{"compound": "rhombohedral Zr₃B₄S", "space_group": "R3̄m", "method": "r2SCAN meta-GGA", "plasma energy in r2SCAN [eV]": 4.08, "resistivity at 300 K of a square wire 8 nm wide in r2SCAN [μΩ cm]": 23.9, "phonon-limited resistivity at 77 K by Ziman's formula in r2SCAN [μΩ cm]": 1.15, "Drude lifetime of the electrons at 300 K in r2SCAN [fs]": 20.8, "rise of the phonon-limited resistivity with temperature at 300 K in r2SCAN [% per K]": 0.431, "ratio of the highest to the lowest resistivity by direction in r2SCAN": 5.49}
{"compound": "Hf2InC MAX phase", "space_group": "P63/mmc", "system": "spin-orbit: if heavy", "method": "the bands' velocities (r²SCAN, with PBEsol's spin-orbit correction)", "plasma energy in r2SCAN [eV]": 4.11}
{"compound": "monoclinic Lu₄SiAsSe₂", "space_group": "P2/m", "system": "spin-orbit: if heavy", "method": "the bands' velocities (r²SCAN, with PBEsol's spin-orbit correction)", "plasma energy in r2SCAN [eV]": 4.01}
{"compound": "orthorhombic CaNbO₃ (calcium niobium oxide)", "space_group": "Pnma", "method": "r2SCAN meta-GGA", "plasma energy in r2SCAN [eV]": 4.06, "resistivity at 300 K of a square wire 8 nm wide in r2SCAN [μΩ cm]": 35.9, "phonon-limited resistivity at 77 K by Ziman's formula [μΩ cm]": 1.58, "Drude lifetime of the electrons at 300 K in r2SCAN [fs]": 12.4, "rise of the phonon-limited resistivity with temperature at 300 K in r2SCAN [% per K]": 0.463, "ratio of the highest to the lowest resistivity by direction in r2SCAN": 1.25}
{"compound": "rhombohedral intermetallic Zr₃Os₄Al", "space_group": "R3̄m", "system": "spin-orbit: if heavy", "method": "the bands' velocities (r²SCAN, with PBEsol's spin-orbit correction)", "plasma energy in r2SCAN [eV]": 3.86}
{"compound": "tetragonal intermetallic Ac₄Mg₃Cd₅Al₈", "space_group": "P4̄m2", "system": "spin-orbit: if heavy", "method": "the bands' velocities (r²SCAN, with PBEsol's spin-orbit correction)", "plasma energy in r2SCAN [eV]": 3.92}
{"compound": "hexagonal HfZrB₄ (hafnium zirconium boride)", "space_group": "P6/mmm", "system": "spin-orbit: if heavy", "method": "the bands' velocities (r²SCAN, with PBEsol's spin-orbit correction)", "plasma energy in r2SCAN [eV]": 4.52}
{"compound": "hexagonal intermetallic RhSn", "space_group": "P6̄2m", "system": "spin-orbit: if heavy", "method": "the bands' velocities (r²SCAN, with PBEsol's spin-orbit correction)", "plasma energy in r2SCAN [eV]": 5.29}
{"compound": "HfNbBi2", "space_group": "P4/nmm", "method": "r2SCAN meta-GGA", "plasma energy in r2SCAN [eV]": 3.61, "resistivity at 300 K of a square wire 8 nm wide in r2SCAN [μΩ cm]": 24.7, "phonon-limited resistivity at 77 K by Ziman's formula in r2SCAN [μΩ cm]": 3.35, "Drude lifetime of the electrons at 300 K in r2SCAN [fs]": 23.1, "rise of the phonon-limited resistivity with temperature at 300 K in r2SCAN [% per K]": 0.346, "ratio of the highest to the lowest resistivity by direction": 25.70}
{"compound": "Hf3Al7Si2", "space_group": "I-4m2", "system": "spin-orbit: if heavy", "method": "the bands' velocities (r²SCAN, with PBEsol's spin-orbit correction)", "plasma energy in r2SCAN [eV]": 3.02}
{"compound": "hexagonal intermetallic Ni₃InGa₂", "space_group": "P6̄m2", "method": "r2SCAN meta-GGA", "plasma energy in r2SCAN [eV]": 5.35, "resistivity at 300 K of a square wire 8 nm wide in r2SCAN [μΩ cm]": 7.1, "phonon-limited resistivity at 77 K by Ziman's formula in r2SCAN [μΩ cm]": 1.07, "Drude lifetime of the electrons at 300 K in r2SCAN [fs]": 23.0, "rise of the phonon-limited resistivity with temperature at 300 K in r2SCAN [% per K]": 0.366, "ratio of the highest to the lowest resistivity by direction": 8.81}
{"compound": "orthorhombic intermetallic Mg₅Rh₆Tl", "space_group": "Immm", "method": "r2SCAN meta-GGA", "plasma energy in r2SCAN [eV]": 5.84, "resistivity at 300 K of a square wire 8 nm wide in r2SCAN [μΩ cm]": 16.8, "phonon-limited resistivity at 77 K by Ziman's formula in r2SCAN [μΩ cm]": 1.16, "Drude lifetime of the electrons at 300 K in r2SCAN [fs]": 21.9, "rise of the phonon-limited resistivity with temperature at 300 K [% per K]": 0.356, "ratio of the highest to the lowest resistivity by direction in r2SCAN": 1.07}
{"compound": "Lu3SiSe2", "space_group": "P-3m1", "system": "spin-orbit: if heavy", "method": "the bands' velocities (r²SCAN, with PBEsol's spin-orbit correction)", "plasma energy in r2SCAN [eV]": 4.38}
{"compound": "orthorhombic Ti₅B₄C₃", "space_group": "Cmmm", "method": "r2SCAN meta-GGA", "plasma energy in r2SCAN [eV]": 3.33, "resistivity at 300 K of a square wire 8 nm wide in r2SCAN [μΩ cm]": 30.6, "phonon-limited resistivity at 77 K by Ziman's formula in r2SCAN [μΩ cm]": 2.45, "Drude lifetime of the electrons at 300 K in r2SCAN [fs]": 15.5, "rise of the phonon-limited resistivity with temperature at 300 K in r2SCAN [% per K]": 0.465, "ratio of the highest to the lowest resistivity by direction in r2SCAN": 2.35}
{"compound": "rhombohedral intermetallic Li₄Mg₂GaAl", "space_group": "R3m", "method": "r2SCAN meta-GGA", "plasma energy in r2SCAN [eV]": 5.42, "resistivity at 300 K of a square wire 8 nm wide in r2SCAN [μΩ cm]": 28.1, "phonon-limited resistivity at 77 K by Ziman's formula in r2SCAN [μΩ cm]": 1.81, "Drude lifetime of the electrons at 300 K in r2SCAN [fs]": 13.9, "rise of the phonon-limited resistivity with temperature at 300 K in r2SCAN [% per K]": 0.376, "ratio of the highest to the lowest resistivity by direction in r2SCAN": 1.19}
{"compound": "orthorhombic TaNi₂TeSe", "space_group": "Pnma", "method": "r2SCAN meta-GGA", "plasma energy in r2SCAN [eV]": 2.89, "resistivity at 300 K of a square wire 8 nm wide in r2SCAN [μΩ cm]": 53.1, "phonon-limited resistivity at 77 K by Ziman's formula in r2SCAN [μΩ cm]": 13.38, "Drude lifetime of the electrons at 300 K in r2SCAN [fs]": 8.2, "rise of the phonon-limited resistivity with temperature at 300 K in r2SCAN [% per K]": 0.352, "ratio of the highest to the lowest resistivity by direction in r2SCAN": 48.62}
{"compound": "hexagonal intermetallic DyZnGa", "space_group": "P6̄m2", "method": "r2SCAN meta-GGA", "plasma energy in r2SCAN [eV]": 2.39, "resistivity at 300 K of a square wire 8 nm wide in r2SCAN [μΩ cm]": 51.5, "phonon-limited resistivity at 77 K by Ziman's formula in r2SCAN [μΩ cm]": 3.64, "Drude lifetime of the electrons at 300 K in r2SCAN [fs]": 39.8, "rise of the phonon-limited resistivity with temperature at 300 K in r2SCAN [% per K]": 0.356, "ratio of the highest to the lowest resistivity by direction in r2SCAN": 4.04}
{"compound": "ScMg3B8", "space_group": "P6/mmm", "method": "r2SCAN meta-GGA", "plasma energy in r2SCAN [eV]": 4.52, "resistivity at 300 K of a square wire 8 nm wide in r2SCAN [μΩ cm]": 26.7, "phonon-limited resistivity at 77 K by Ziman's formula in r2SCAN [μΩ cm]": 0.20, "Drude lifetime of the electrons at 300 K in r2SCAN [fs]": 25.8, "rise of the phonon-limited resistivity with temperature at 300 K [% per K]": 0.629, "ratio of the highest to the lowest resistivity by direction in r2SCAN": 1.36}
{"compound": "monoclinic HfTi₅N₆ (hafnium titanium nitride)", "space_group": "C2/m", "method": "r2SCAN meta-GGA", "plasma energy in r2SCAN [eV]": 6.65, "resistivity at 300 K of a square wire 8 nm wide in r2SCAN [μΩ cm]": 31.0, "phonon-limited resistivity at 77 K by Ziman's formula in r2SCAN [μΩ cm]": 2.06, "Drude lifetime of the electrons at 300 K in r2SCAN [fs]": 4.8, "rise of the phonon-limited resistivity with temperature at 300 K in r2SCAN [% per K]": 0.422, "ratio of the highest to the lowest resistivity by direction in r2SCAN": 1.12}
{"compound": "orthorhombic Hf₂TaBe₂Ge₂ (hafnium tantalum beryllium germanide)", "space_group": "Immm", "system": "spin-orbit: if heavy", "method": "the bands' velocities (r²SCAN, with PBEsol's spin-orbit correction)", "plasma energy in r2SCAN [eV]": 3.59}
{"compound": "orthorhombic HfTiAl₅Si (hafnium titanium aluminum silicide)", "space_group": "Pmm2", "system": "spin-orbit: if heavy", "method": "the bands' velocities (r²SCAN, with PBEsol's spin-orbit correction)", "plasma energy in r2SCAN [eV]": 3.26}
{"compound": "tetragonal La₂SnTe (lanthanum tin telluride)", "space_group": "P4/mmm", "system": "spin-orbit: if heavy", "method": "the bands' velocities (r²SCAN, with PBEsol's spin-orbit correction)", "plasma energy in r2SCAN [eV]": 1.96}
{"compound": "ThNi2Si2", "space_group": "I4/mmm", "system": "spin-orbit: if heavy", "method": "the bands' velocities (r²SCAN, with PBEsol's spin-orbit correction)", "plasma energy in r2SCAN [eV]": 4.73}